First-principles data

compound, space group, system, method, result, observed
monoclinic gallium(III) sulfide, No. 8, -, CAM-B3LYP, theoretical widest gap near the Fermi level 5.248 eV; theoretical gap between filled and empty levels 5.248 eV, Ga2S3 (Cc): band gap 3.2 eV
cubic MoCoSi, No. 216, "platinum replacing cobalt, 1/8 substitution", DFT (PBEsol), net spin moment of the cell 0.004 μB; largest spin moment on one atom 0.001 μB, -
BaIrNiAs2, I-4m2, "(100) surface, 10.0 Å film", DFT (PBEsol), work function 3.56 eV, -
monoclinic Fe8Ni2In3Ga, No. 6, -, PET-OMat-S (machine-learned potential), volume 13.6 Å³/atom, -